Relaxed structures from a DFT study of Rh at the coincidence interface of Cu(111) with bcc Ta(110)

They can include metastable forms and reference structures, such as a clean host or a free molecule. Learned potentials proposed many of the starting structures, and made any amorphous part.

A periodic cell (Cu97RhTa40), relaxed in r2SCAN with the first 24 atoms held:
138
Lattice="7.5846 4.379 0 -2.5282 8.7579 0 0.9129 1.7468 23.9855" pbc="T T T"
Ta 0.338 3.872 20.048
Ta 3.619 4.77 20.002
Ta 6.896 5.652 20.015
Ta 4.634 7.392 20.05
Ta -0.975 8.268 20.037
Ta 0.043 10.903 19.997
Ta 3.338 11.817 20.033
Ta 1.357 6.507 20.109
Ta 2.33 9.189 20.098
Ta 5.619 10.016 20.083
Cu 1.108 2.26 22.237
Cu 2.27 4.449 22.222
Cu 5.094 4.63 22.236
Cu 1.385 11.192 22.22
Cu 3.554 6.615 22.31
Cu 6.22 6.824 22.319
Cu 0.084 9.008 22.298
Cu 5.026 13.202 22.303
Cu 4.904 8.844 22.408
Cu 3.815 10.988 22.425
Cu 6.289 11.154 22.401
Cu 7.389 9.021 22.455
Cu 1.112 6.769 22.619
Cu 2.482 8.844 22.604
Cu 2.807 2.08 0.335
Cu 0.251 2.035 0.409
Cu 4.064 4.239 0.4
Cu 6.589 4.228 0.391
Cu -0.971 8.662 0.375
Cu 2.805 10.804 0.416
Cu 1.522 4.2 0.499
Cu 5.311 6.411 0.502
Cu 1.532 8.642 0.505
Cu 4.076 8.591 0.509
Cu 5.351 10.831 0.453
Cu -1.029 4.233 0.59
Cu 2.804 6.373 0.552
Cu 0.248 6.452 0.6
Cu 1.554 1.327 2.463
Cu 2.816 3.5 2.495
Cu 5.342 3.503 2.479
Cu 6.605 5.684 2.501
Cu 1.533 10.086 2.508
Cu 4.054 10.065 2.52
Cu 5.339 12.272 2.486
Cu 0.268 3.485 2.551
Cu -1.027 5.689 2.6
Cu 1.517 5.67 2.586
Cu 4.062 5.671 2.551
Cu 0.251 7.899 2.567
Cu 2.774 7.869 2.559
Cu 5.299 7.86 2.587
Cu 0.288 0.576 4.547
Cu 1.55 2.768 4.561
Cu 4.076 2.768 4.562
Cu 0.242 4.941 4.629
Cu 2.792 4.948 4.601
Cu 5.336 4.951 4.558
Cu -1.02 7.139 4.631
Cu 1.501 7.128 4.63
Cu 4.024 7.133 4.621
Cu 6.582 7.138 4.59
Cu 0.265 9.338 4.593
Cu 2.779 9.316 4.598
Cu 5.29 9.314 4.645
Cu 4.067 11.508 4.556
Cu 0.293 2.043 6.587
Cu 2.81 2.034 6.629
Cu 1.518 4.23 6.645
Cu 4.068 4.226 6.617
Cu 6.602 4.181 6.575
Cu 5.296 6.418 6.611
Cu 2.796 10.75 6.627
Cu 0.233 6.391 6.71
Cu 2.756 6.4 6.695
Cu -1.006 8.589 6.673
Cu 1.51 8.566 6.682
Cu 4.019 8.573 6.728
Cu 6.562 8.584 6.691
Cu 5.298 10.754 6.709
Cu 2.778 3.531 8.647
Rh 6.593 5.666 8.634
Cu 2.788 12.175 8.617
Cu 0.274 3.51 8.716
Cu 4.036 5.709 8.697
Cu 1.522 9.998 8.686
Cu -0.992 10.071 8.682
Cu -1.005 5.67 8.8
Cu 1.511 5.671 8.799
Cu 0.248 7.844 8.776
Cu 5.32 7.892 8.782
Cu 4.023 10.003 8.832
Cu 5.295 12.191 8.751
Cu 2.77 7.828 8.867
Cu 5.306 4.811 10.622
Cu 1.438 11.491 10.59
Cu 1.575 2.814 10.778
Cu 2.916 5.04 10.847
Cu 6.665 7.009 10.797
Cu 0.121 9.382 10.757
Cu 5.241 13.637 10.827
Cu 0.273 4.843 10.896
Cu -1.071 7.185 10.867
Cu 4.222 7.195 10.936
Cu 5.383 9.384 10.931
Cu 3.888 11.411 10.921
Cu 1.413 7.046 10.973
Cu 2.598 9.233 10.985
Ta 0.924 1.724 13.118
Ta 1.928 4.341 13.142
Ta 5.307 5.302 13.093
Ta 1.789 11.372 13.091
Ta -0.286 6.127 13.179
Ta 2.952 6.965 13.189
Ta 6.263 7.928 13.166
Ta 0.743 8.726 13.158
Ta 3.987 9.597 13.193
Ta 5.026 12.225 13.166
Ta 0.332 3.922 15.448
Ta 3.621 4.786 15.399
Ta 6.901 5.68 15.415
Ta -0.934 8.292 15.438
Ta 0.08 10.916 15.385
Ta 3.36 11.806 15.429
Ta 1.343 6.541 15.478
Ta 4.615 7.416 15.46
Ta 2.353 9.172 15.473
Ta 5.63 10.048 15.473
Ta 0.96 1.717 17.72
Ta 1.971 4.348 17.735
Ta 5.247 5.222 17.72
Ta 1.705 11.351 17.723
Ta 5.002 12.228 17.75
Ta -0.304 6.087 17.799
Ta 2.97 6.98 17.784
Ta 6.262 7.845 17.764
Ta 0.703 8.72 17.773
Ta 3.981 9.607 17.794

A slab (Cu98RhTa40), relaxed in r2SCAN with the first 24 atoms held:
139
Lattice="7.5846 4.379 0 -2.5282 8.7579 0 0 0 34.55" pbc="T T F"
Ta 2.571 2.145 13.294
Ta 0.338 3.872 13.345
Ta 3.619 4.77 13.299
Ta 6.896 5.652 13.312
Ta 4.634 7.392 13.348
Ta -0.975 8.268 13.334
Ta 3.338 11.817 13.331
Ta 1.357 6.507 13.406
Ta 2.33 9.189 13.396
Ta 5.619 10.016 13.38
Cu 1.108 2.26 15.534
Cu 3.913 2.434 15.518
Cu 2.27 4.449 15.52
Cu 5.094 4.63 15.534
Cu 7.554 4.444 15.601
Cu 3.554 6.615 15.607
Cu 6.22 6.824 15.617
Cu 0.084 9.008 15.596
Cu -1.296 6.775 15.698
Cu 4.904 8.844 15.705
Cu 3.815 10.988 15.722
Cu -0.196 4.642 15.753
Cu 1.112 6.769 15.916
Cu 2.482 8.844 15.901
Rh 5.627 10.026 4.761
Ta 6.253 7.869 6.418
Ta 5.001 12.187 6.417
Ta 0.937 1.701 6.45
Ta 4.23 2.615 6.487
Ta 1.965 4.304 6.488
Ta 5.259 5.219 6.451
Ta -0.269 6.111 6.513
Ta 2.95 6.912 6.504
Ta 0.718 8.764 6.503
Ta 3.938 9.566 6.514
Ta 2.587 2.145 8.7
Ta 0.305 3.897 8.714
Ta 3.607 4.773 8.701
Ta 6.89 5.65 8.67
Ta 4.611 7.402 8.716
Ta -0.943 8.274 8.714
Ta 3.363 11.781 8.71
Ta 1.344 6.525 8.772
Ta 2.324 9.15 8.77
Ta 5.627 10.027 8.769
Ta 0.953 1.706 11.017
Ta 4.236 2.586 11.033
Ta 1.958 4.336 11.036
Ta 5.243 5.213 11.019
Ta -0.312 6.074 11.091
Ta 2.97 6.97 11.073
Ta 6.251 7.838 11.06
Ta 0.698 8.708 11.072
Ta 3.981 9.6 11.083
Ta 5.003 12.215 11.051
Cu 3.726 3.844 17.624
Cu -0.077 1.615 17.683
Cu 2.477 1.67 17.659
Cu 1.169 3.799 17.704
Cu 6.256 3.814 17.702
Cu 4.982 6.001 17.691
Cu -1.31 8.219 17.736
Cu 2.443 5.965 17.789
Cu 3.728 8.14 17.84
Cu 6.231 8.173 17.793
Cu 2.457 10.407 17.786
Cu 5.001 10.359 17.796
Cu -0.106 5.995 17.875
Cu 1.171 8.217 17.881
Cu 1.206 0.915 19.777
Cu -0.061 3.08 19.808
Cu 2.473 3.103 19.762
Cu 4.987 3.108 19.794
Cu 3.735 5.273 19.797
Cu 6.261 5.281 19.781
Cu 1.183 9.68 19.844
Cu 3.709 9.65 19.846
Cu 4.983 11.852 19.805
Cu -1.354 5.257 19.877
Cu 1.191 5.26 19.85
Cu 2.446 7.449 19.873
Cu 4.988 7.444 19.851
Cu -0.092 7.468 19.877
Cu 1.206 2.37 21.861
Cu 3.724 2.378 21.875
Cu -0.074 4.544 21.906
Cu 2.466 4.552 21.878
Cu 4.995 4.561 21.868
Cu 7.521 4.559 21.862
Cu -1.351 6.739 21.908
Cu 1.182 6.734 21.917
Cu 3.719 6.734 21.902
Cu 6.258 6.739 21.885
Cu -0.078 8.94 21.895
Cu 2.446 8.931 21.906
Cu 4.971 8.922 21.912
Cu 3.717 11.126 21.88
Cu -0.063 1.631 23.94
Cu 2.46 1.635 23.946
Cu 1.198 3.817 23.949
Cu 3.727 3.823 23.945
Cu 6.254 3.823 23.94
Cu -0.08 6.004 23.968
Cu 2.455 6.003 23.961
Cu 4.989 6.007 23.953
Cu -1.338 8.2 23.954
Cu 1.185 8.197 23.965
Cu 3.713 8.192 23.966
Cu 6.246 8.193 23.962
Cu 2.455 10.391 23.953
Cu 4.976 10.385 23.962
Cu 1.193 0.905 26.007
Cu -0.071 3.091 26.009
Cu 2.459 3.094 26.008
Cu 4.986 3.095 26.007
Cu -1.343 5.279 26.021
Cu 1.189 5.28 26.017
Cu 3.72 5.282 26.013
Cu 6.252 5.283 26.005
Cu -0.078 7.47 26.02
Cu 2.45 7.469 26.021
Cu 4.98 7.469 26.018
Cu 1.19 9.662 26.014
Cu 3.714 9.659 26.018
Cu 4.981 11.85 26.012
Cu 1.192 2.366 28.049
Cu 4.984 4.556 28.05
Cu 3.719 2.367 28.052
Cu -0.076 4.554 28.057
Cu 2.455 4.555 28.054
Cu 7.512 4.556 28.05
Cu -1.34 6.744 28.06
Cu 1.187 6.743 28.062
Cu 3.717 6.744 28.059
Cu 6.247 6.744 28.052
Cu -0.075 8.934 28.056
Cu 2.452 8.934 28.06
Cu 4.979 8.933 28.061
Cu 3.717 11.124 28.055

A slab (Cu97RhTa40), relaxed in r2SCAN with the first 24 atoms held:
138
Lattice="7.5846 4.379 0 -2.5282 8.7579 0 0 0 34.55" pbc="T T F"
Ta 2.571 2.145 13.294
Ta 0.338 3.872 13.345
Ta 3.619 4.77 13.299
Ta 6.896 5.652 13.312
Ta 4.634 7.392 13.348
Ta -0.975 8.268 13.334
Ta 3.338 11.817 13.331
Ta 1.357 6.507 13.406
Ta 2.33 9.189 13.396
Ta 5.619 10.016 13.38
Cu 1.108 2.26 15.534
Cu 3.913 2.434 15.518
Cu 2.27 4.449 15.52
Cu 5.094 4.63 15.534
Cu 7.554 4.444 15.601
Cu 3.554 6.615 15.607
Cu 6.22 6.824 15.617
Cu 0.084 9.008 15.596
Cu -1.296 6.775 15.698
Cu 4.904 8.844 15.705
Cu 3.815 10.988 15.722
Cu -0.196 4.642 15.753
Cu 1.112 6.769 15.916
Cu 2.482 8.844 15.901
Ta 0.951 1.712 6.494
Ta 4.236 2.577 6.498
Ta 1.959 4.342 6.498
Ta 5.245 5.207 6.495
Ta -0.32 6.087 6.51
Ta 2.972 6.966 6.509
Ta 6.254 7.838 6.503
Ta 0.695 8.71 6.508
Ta 3.988 9.59 6.511
Ta 5 12.217 6.502
Ta 2.593 2.144 8.711
Ta 0.313 3.901 8.725
Ta 3.602 4.774 8.712
Ta 6.89 5.65 8.712
Ta 1.326 6.526 8.744
Ta 4.612 7.403 8.734
Ta -0.944 8.273 8.732
Ta 2.342 9.15 8.742
Ta 5.626 10.027 8.744
Ta 3.355 11.777 8.721
Ta 0.955 1.706 11.03
Ta 4.231 2.579 11.037
Ta 1.963 4.342 11.04
Ta 5.241 5.212 11.033
Ta -0.312 6.076 11.094
Ta 2.966 6.973 11.077
Ta 6.253 7.835 11.064
Ta 0.701 8.705 11.076
Ta 3.981 9.598 11.087
Ta 5.001 12.218 11.054
Cu 3.725 3.843 17.626
Cu -0.076 1.615 17.683
Cu 2.476 1.67 17.661
Cu 1.169 3.799 17.703
Cu 6.255 3.814 17.701
Cu 4.982 6.001 17.69
Cu -1.31 8.218 17.738
Cu 2.444 5.965 17.788
Cu 3.727 8.139 17.839
Cu 6.231 8.174 17.792
Cu 2.456 10.407 17.785
Cu 5 10.36 17.797
Cu -0.107 5.996 17.875
Cu 1.17 8.217 17.881
Cu 1.204 0.915 19.781
Cu -0.061 3.082 19.807
Cu 2.471 3.105 19.764
Cu 4.987 3.107 19.794
Cu 1.192 5.261 19.849
Cu 3.736 5.274 19.796
Cu 6.261 5.282 19.781
Cu 4.988 7.446 19.848
Cu 1.179 9.682 19.843
Cu 3.708 9.651 19.844
Cu 4.981 11.853 19.809
Cu -1.353 5.26 19.877
Cu -0.092 7.468 19.88
Cu 2.446 7.45 19.871
Cu 1.203 2.371 21.864
Cu 3.72 2.377 21.876
Cu -0.071 4.547 21.904
Cu 2.468 4.553 21.879
Cu 4.996 4.557 21.867
Cu 7.518 4.56 21.868
Cu -1.351 6.74 21.913
Cu 1.185 6.735 21.919
Cu 3.719 6.733 21.898
Cu 6.259 6.74 21.883
Cu -0.082 8.939 21.898
Cu 2.442 8.932 21.902
Cu 4.971 8.923 21.909
Cu 3.716 11.122 21.884
Cu -0.064 1.634 23.946
Cu 3.724 3.819 23.944
Cu 6.254 3.817 23.944
Cu 4.989 5.993 23.94
Cu 3.701 8.2 23.95
Cu 6.257 8.2 23.948
Cu 2.453 1.634 23.952
Cu 1.202 3.823 23.951
Cu -0.077 6.012 23.971
Cu 2.457 6.007 23.963
Cu -1.345 8.2 23.962
Cu 1.18 8.201 23.966
Cu 2.449 10.392 23.954
Cu 4.976 10.383 23.967
Cu 1.194 0.906 26.018
Cu -0.042 3.095 26.019
Cu 2.458 3.094 26.014
Cu 4.983 3.099 26.012
Cu -1.327 5.31 26.03
Cu 1.19 5.286 26.021
Cu 3.703 5.261 26.021
Cu 6.267 5.262 26.015
Cu -0.081 7.48 26.027
Cu 2.42 7.475 26.027
Cu 1.184 9.671 26.018
Cu 3.7 9.69 26.026
Cu 4.983 11.854 26.023
Rh 4.98 7.473 26.055
Cu 1.2 2.367 28.068
Cu 3.724 2.372 28.059
Cu -0.073 4.561 28.071
Cu 2.447 4.554 28.068
Cu 4.982 4.556 28.062
Cu 7.519 4.561 28.072
Cu 1.178 6.743 28.077
Cu 3.686 6.733 28.104
Cu 6.275 6.733 28.1
Cu -1.343 6.757 28.08
Cu -0.069 8.94 28.066
Cu 2.447 8.943 28.069
Cu 4.977 8.971 28.104
Cu 3.718 11.142 28.074

A slab (Cu97RhTa40), relaxed in r2SCAN with the first 24 atoms held:
138
Lattice="7.5846 4.379 0 -2.5282 8.7579 0 0 0 34.55" pbc="T T F"
Ta 2.571 2.145 13.294
Ta 0.338 3.872 13.345
Ta 3.619 4.77 13.299
Ta 6.896 5.652 13.312
Ta 4.634 7.392 13.348
Ta -0.975 8.268 13.334
Ta 3.338 11.817 13.331
Ta 1.357 6.507 13.406
Ta 2.33 9.189 13.396
Ta 5.619 10.016 13.38
Cu 1.108 2.26 15.534
Cu 3.913 2.434 15.518
Cu 2.27 4.449 15.52
Cu 5.094 4.63 15.534
Cu 7.554 4.444 15.601
Cu 3.554 6.615 15.607
Cu 6.22 6.824 15.617
Cu 0.084 9.008 15.596
Cu -1.296 6.775 15.698
Cu 4.904 8.844 15.705
Cu 3.815 10.988 15.722
Cu -0.196 4.642 15.753
Cu 1.112 6.769 15.916
Cu 2.482 8.844 15.901
Ta 0.952 1.709 6.493
Ta 4.236 2.573 6.497
Ta 1.959 4.34 6.498
Ta 5.245 5.204 6.494
Ta -0.32 6.083 6.509
Ta 2.973 6.964 6.509
Ta 6.254 7.835 6.502
Ta 0.694 8.707 6.507
Ta 3.989 9.587 6.51
Ta 5 12.215 6.501
Ta 2.593 2.143 8.71
Ta 0.313 3.899 8.724
Ta 3.602 4.773 8.712
Ta 6.891 5.647 8.711
Ta 1.326 6.524 8.744
Ta 4.612 7.401 8.734
Ta -0.944 8.271 8.731
Ta 2.341 9.148 8.742
Ta 5.627 10.025 8.744
Ta 3.355 11.774 8.721
Ta 0.956 1.705 11.03
Ta 4.231 2.578 11.036
Ta 1.962 4.341 11.039
Ta 5.241 5.211 11.033
Ta -0.312 6.075 11.094
Ta 2.966 6.972 11.077
Ta 6.252 7.835 11.064
Ta 0.701 8.703 11.075
Ta 3.981 9.597 11.086
Ta 5.003 12.216 11.054
Cu 3.725 3.845 17.625
Cu -0.078 1.617 17.683
Cu 2.476 1.673 17.659
Cu 1.167 3.801 17.704
Cu 6.254 3.815 17.702
Cu 4.981 6.003 17.69
Cu -1.311 8.221 17.735
Cu 2.442 5.966 17.789
Cu 3.727 8.141 17.841
Cu 6.231 8.175 17.794
Cu 2.456 10.409 17.785
Cu 4.999 10.36 17.796
Cu -0.108 5.998 17.875
Cu 1.17 8.219 17.881
Cu 1.204 0.919 19.777
Cu -0.063 3.083 19.811
Cu 2.469 3.107 19.762
Cu 4.983 3.111 19.792
Cu 3.732 5.276 19.796
Cu 6.259 5.285 19.782
Cu 1.18 9.684 19.842
Cu 3.706 9.652 19.846
Cu 4.981 11.855 19.804
Cu -1.356 5.259 19.877
Cu 1.187 5.264 19.852
Cu 4.986 7.447 19.852
Cu -0.095 7.472 19.877
Cu 2.443 7.451 19.874
Cu 1.203 2.372 21.867
Cu 3.718 2.382 21.871
Cu -0.078 4.546 21.909
Cu 2.461 4.557 21.879
Cu 4.991 4.564 21.866
Cu 7.519 4.564 21.86
Cu -1.354 6.742 21.905
Cu 1.176 6.738 21.922
Cu 3.716 6.736 21.904
Cu 6.254 6.742 21.889
Cu -0.08 8.944 21.897
Cu 2.442 8.932 21.904
Cu 4.968 8.924 21.911
Cu 3.713 11.129 21.876
Cu -0.069 1.635 23.946
Cu 3.72 3.828 23.945
Cu 6.248 3.83 23.931
Cu 2.445 10.395 23.942
Cu 2.457 1.638 23.952
Cu 1.192 3.821 23.953
Cu -0.089 6.007 23.974
Cu 2.447 6.009 23.964
Cu 4.982 6.009 23.957
Cu -1.344 8.203 23.955
Cu 1.179 8.203 23.972
Cu 3.707 8.198 23.967
Cu 6.237 8.199 23.967
Cu 4.971 10.389 23.953
Cu 1.187 0.912 26.012
Cu -0.081 3.1 26.013
Cu 2.453 3.1 26.01
Cu 4.974 3.106 25.992
Cu -1.354 5.289 26.03
Cu 1.18 5.287 26.018
Cu 3.713 5.289 26.014
Cu 6.246 5.285 26.014
Cu -0.084 7.478 26.025
Cu 2.444 7.478 26.022
Cu 4.974 7.475 26.023
Cu 1.188 9.672 26.024
Cu 3.708 9.661 26.004
Cu 4.98 11.861 25.998
Cu 1.182 2.382 28.05
Cu 3.688 2.382 28.073
Cu -0.086 4.558 28.061
Cu 2.443 4.568 28.057
Cu 4.96 4.584 28.071
Cu 7.522 4.581 28.072
Cu 1.182 6.746 28.062
Cu 6.242 6.744 28.057
Cu -1.324 6.756 28.082
Cu 3.707 6.755 28.063
Cu -0.075 8.946 28.064
Cu 2.438 8.923 28.082
Cu 4.982 8.921 28.084
Rh 3.709 11.134 28.073

A slab (Cu97RhTa40), relaxed in r2SCAN with the first 24 atoms held:
138
Lattice="7.5846 4.379 0 -2.5282 8.7579 0 0 0 34.55" pbc="T T F"
Ta 2.571 2.145 13.294
Ta 0.338 3.872 13.345
Ta 3.619 4.77 13.299
Ta 6.896 5.652 13.312
Ta 4.634 7.392 13.348
Ta -0.975 8.268 13.334
Ta 3.338 11.817 13.331
Ta 1.357 6.507 13.406
Ta 2.33 9.189 13.396
Ta 5.619 10.016 13.38
Cu 1.108 2.26 15.534
Cu 3.913 2.434 15.518
Cu 2.27 4.449 15.52
Cu 5.094 4.63 15.534
Cu 7.554 4.444 15.601
Cu 3.554 6.615 15.607
Cu 6.22 6.824 15.617
Cu 0.084 9.008 15.596
Cu -1.296 6.775 15.698
Cu 4.904 8.844 15.705
Cu 3.815 10.988 15.722
Cu -0.196 4.642 15.753
Cu 1.112 6.769 15.916
Cu 2.482 8.844 15.901
Rh 2.345 9.148 4.76
Ta 4.239 2.546 6.413
Ta 2.97 6.996 6.424
Ta 0.948 1.747 6.486
Ta 1.975 4.351 6.456
Ta 5.23 5.197 6.453
Ta -0.341 6.031 6.509
Ta 6.262 7.8 6.494
Ta 0.649 8.685 6.509
Ta 4.035 9.613 6.512
Ta 5.023 12.27 6.501
Ta 2.602 2.147 8.701
Ta 0.32 3.898 8.714
Ta 3.603 4.774 8.672
Ta 6.886 5.65 8.701
Ta 1.325 6.524 8.727
Ta 4.605 7.398 8.722
Ta 3.357 11.777 8.704
Ta -0.961 8.272 8.76
Ta 2.343 9.149 8.768
Ta 5.645 10.025 8.773
Ta 0.96 1.712 11.027
Ta 4.234 2.576 11.033
Ta 1.965 4.342 11.027
Ta 5.238 5.212 11.02
Ta -0.307 6.074 11.091
Ta 2.965 6.976 11.073
Ta 6.25 7.83 11.06
Ta 0.701 8.707 11.072
Ta 3.982 9.595 11.084
Ta 4.997 12.219 11.052
Cu 3.726 3.844 17.624
Cu -0.077 1.614 17.683
Cu 2.476 1.669 17.659
Cu 1.169 3.798 17.704
Cu 6.255 3.814 17.702
Cu 4.982 6.002 17.689
Cu -1.311 8.218 17.736
Cu 2.443 5.966 17.789
Cu 3.727 8.141 17.841
Cu 6.231 8.174 17.792
Cu 2.456 10.407 17.787
Cu 5 10.359 17.795
Cu -0.106 5.995 17.875
Cu 1.171 8.216 17.881
Cu 1.205 0.914 19.777
Cu -0.061 3.08 19.806
Cu 2.474 3.102 19.762
Cu 4.987 3.107 19.797
Cu 1.193 5.26 19.849
Cu 3.737 5.274 19.796
Cu 6.261 5.281 19.782
Cu 4.988 7.446 19.85
Cu 1.181 9.68 19.844
Cu 3.707 9.652 19.849
Cu 4.982 11.851 19.807
Cu -1.355 5.257 19.876
Cu -0.093 7.467 19.877
Cu 2.447 7.45 19.873
Cu 1.207 2.367 21.858
Cu 3.726 2.376 21.878
Cu -0.073 4.542 21.901
Cu 2.47 4.551 21.875
Cu 4.997 4.56 21.871
Cu 7.519 4.557 21.862
Cu -1.353 6.736 21.909
Cu 1.182 6.732 21.915
Cu 3.721 6.736 21.901
Cu 6.259 6.74 21.881
Cu -0.08 8.936 21.895
Cu 2.444 8.932 21.909
Cu 4.971 8.924 21.914
Cu 3.717 11.126 21.888
Cu -0.065 1.629 23.933
Cu 2.459 1.63 23.944
Cu 1.202 3.817 23.94
Cu 3.732 3.819 23.945
Cu 4.991 6.009 23.95
Cu 6.253 3.819 23.951
Cu -0.081 6 23.963
Cu 2.458 6.004 23.955
Cu -1.346 8.193 23.953
Cu 1.182 8.195 23.964
Cu 3.711 8.199 23.967
Cu 6.247 8.195 23.957
Cu 2.456 10.391 23.963
Cu 4.971 10.385 23.975
Cu 1.193 0.899 25.994
Cu -0.068 3.092 25.997
Cu 2.461 3.094 25.996
Cu 5.004 3.085 26.041
Cu -1.352 5.283 26.018
Cu 1.19 5.281 26.006
Cu 3.72 5.279 26
Cu 6.252 5.276 26.003
Cu -0.082 7.471 26.008
Cu 2.453 7.469 26.011
Cu 4.978 7.472 26.005
Cu 1.199 9.665 26.012
Cu 4.96 11.839 26.049
Cu 3.713 9.684 26.055
Cu 1.19 2.374 28.045
Cu 3.698 2.363 28.018
Cu -0.074 4.553 28.049
Cu 2.457 4.552 28.044
Cu 4.973 4.578 28.016
Cu 7.525 4.579 28.017
Cu -1.317 6.743 28.026
Cu 6.25 6.74 28.048
Cu 2.436 8.911 28.03
Cu 4.993 8.91 28.029
Cu 1.191 6.734 28.059
Cu 3.713 6.748 28.055
Cu -0.076 8.932 28.051
